Computed values

compound, symmetry, method, result
Sn6Te5, C2/m, DFT-LDA, density of states within about 0.4 eV of the Fermi energy 0.406 states/eV per atom
V12Ge3As, Fm-3, GGA-PBEsol, density of states within about 0.4 eV of the Fermi energy 1.202 states/eV per atom; mixing energy relative to V3Ge and V3As in the Pm-3n structure -1.656 meV per atom
ZrNi5Al4, P4/mmm, DFT-LDA, density of states within about 0.4 eV of the Fermi energy 0.560 states/eV per atom
ZrMoSi, Fmmm, GGA-PBEsol, density of states within about 0.4 eV of the Fermi energy 0.585 states/eV per atom